Simulation summary

Se on O's site in bixbyite In2O3 (Ia-3) (net spin 1 μB at charge +3 and 0 μB at charge +2, in a metastable form at charge +3) was studied in DFT-r2SCAN (remark: it has rearranged away from the named sites; one charge is never the lowest (negative U); one charge would lose its carrier to a band; the host also self-traps holes; such energies were too low in their lab check), where its vertical absorption energy for exciting a valence band electron to the defect at charge +3 equals 0.09 eV.